DFT results

According to LDA on r2SCAN+rVV10 geometries, a free film of brookite (Pbca) TiO2 (with water at a chemical potential of -1.5 eV from a free molecule's energy at 0 K, from bulk and surface energies alone) (remark: the same calculation in r2SCAN+rVV10 missed its lab check; probably wrong, as the bulk phases come out in the wrong order; rough under about 2 nm) has a thickness above which it is more stable than the rutile (P42/mnm) phase (at that phase's density) of 1.9 nm.